hydroxylated (-111) face of monoclinic-phase HfO2 with singly coordinated OH at 2.3 nm⁻² and bridging OH at 2.3 nm⁻², band of the O-H stretch of hydrogen-bonded OH bonded to two Hf (one mode per cell) at the reacting site before the step O-H* + O-HfCl3* → (O)2HfCl2* + HCl (earlier: HfCl4 binds at O-H and loses Cl as HCl), supercell cross-section 1.3 nm² by rev-vdW-DF2 => mean length of the stretching bonds 1.016 Å
pristine Ge(001)(2×1), band of the symmetric Si-H stretch of SiH2 bonded to Ge and Si (one mode per cell) at the reacting site after the step Si2H6(g) → Si2H5* + H* (at neighbouring atoms of two dimers in one row (bare Ge and bare Ge)), supercell cross-section 2.6 nm² by GGA-PBEsol (remark: the product may have lower forms) => mean length of the stretching bonds 1.502 Å
α-cristobalite SiO2(101) slab bearing 4.9 single silanols (≡Si-OH) per square nanometer of surface, band of the O-H stretch of weakly hydrogen-bonded OH bonded to Si (2 modes per cell) at the reacting site before the step O-H* + HfCl4 → O-HfCl3* + HCl, supercell cross-section 1.6 nm² by rev-vdW-DF2 => mean length of the stretching bonds 0.981 Å
clean Cu(111), band of the Cu-S stretch of S bonded to C and two Cu (mixed with the skeletal bend at S bonded to C and two Cu; skeletal bend at CH2 bonded to C and S; one mode per cell) at the reacting site after the step EtSH → SEt* + H* (EtSH dissociates at a bond to H), supercell cross-section 0.9 nm² by GGA-PBEsol (remark: the product may have lower forms) => mean length of the stretching bonds 2.227 Å
otherwise H-covered Si(001)-2×1, band of the symmetric Si-Cl stretch of Cl bonded to Si (mixed with the symmetric Ge-Si stretch of Si bonded to two Cl and two Ge; one mode per cell) at the reacting site after the step SiCl2(g) → SiCl2* (at the two atoms of one dimer (bare Ge and bare Ge)), 2.4 nm² cell by rev-vdW-DF2 (remark: the product may have lower forms) => mean length of the stretching bonds 2.069 Å
hydroxylated α-Al2O3(0001) (15.3 bridging OH/nm²), band of the O-H stretch of hydrogen-bonded OH bonded to two Al and Hf (2 modes per cell) at the reacting site before the step O-H* + O-HfCl3* → (O)2HfCl2* + HCl (earlier: HfCl4 binds at O-H and loses Cl as HCl), supercell cross-section 1.4 nm² by GGA-PBEsol => mean length of the stretching bonds 1.003 Å
NH2/NH-terminated β-Si3N4(0001) (6.0 NH2 nm⁻², 6.0 NH nm⁻²), band of the antisymmetric N-H stretch of weakly hydrogen-bonded NH2 bonded to Si (one mode per cell) at the reacting site after the step N-H* + SiMe2(NMe2)2 → N-SiMe(NMe2)2* + CH4, supercell cross-section 1.5 nm² by GGA-PBEsol (remark: the product may have lower forms) => mean length of the stretching bonds 1.024 Å
clean Ru(0001), band of the C-H stretch of CH bonded to two C and Ru (the lower in wavenumber of 2 such; 2 modes per cell) at the reacting site after the step aniline → NHPh* + H* (aniline dissociates at a bond to H), supercell cross-section 1.0 nm² by r²SCAN+rVV10 (remark: the product may have lower forms) => mean length of the stretching bonds 1.093 Å, Cartesian force constant between the bond's two atoms (along the bond) 30.4 eV/Å²
clean Si0.25Ge0.75(001)-2×1, band of the symmetric Si-Cl stretch of Cl bonded to Si (mixed with the Si-Si stretch of SiH bonded to two Cl and Si; one mode per cell) at the reacting site after the step SiH2Cl2(g) → SiHCl2* + H* (at the two atoms of one dimer (bare Si and bare Si)), 2.5 nm² cell by r²SCAN+rVV10 (remark: the product may have lower forms) => mean length of the stretching bonds 2.056 Å, Cartesian force constant between the bond's two atoms (along the bond) 14.4 eV/Å², share of the named motion in the band 50 %
otherwise H-saturated 4H-SiC(11-20) surface, band of the Si-H stretch of SiH3 bonded to C (the higher in wavenumber of 2 such; one mode per cell) at the reacting site after the step SiH4(g) → SiH3* + H* (at two bonded surface atoms (bare Si and bare C)), supercell cross-section 1.1 nm² by GGA-PBEsol (remark: the product may have lower forms) => mean length of the stretching bonds 1.489 Å
AlN(10-10) surface with each top-layer Al capped by one NH2 and each top-layer N by one H, band of the antisymmetric N-H stretch of weakly hydrogen-bonded NH2 bonded to Al and Hf (one mode per cell) at the reacting site after the step N-H* + Hf(NEtMe)4 → N-Hf(NEtMe)3* + HNEtMe, supercell cross-section 0.9 nm² by r²SCAN+rVV10 (remark: the product may have lower forms) => mean length of the stretching bonds 1.023 Å, hydrogen-bond length from H to N 2.24 Å
GaN(0001), with H on three in four of the top Ga atoms, band of the Ga-H stretch of GaH bonded to three N (9 modes per cell), 1.0 nm² cell by r²SCAN+rVV10 (remark: the slab has an unscreened polarization field) => mean length of the stretching bonds 1.548 Å, Cartesian force constant between the bond's two atoms (along the bond) 13.1 eV/Å²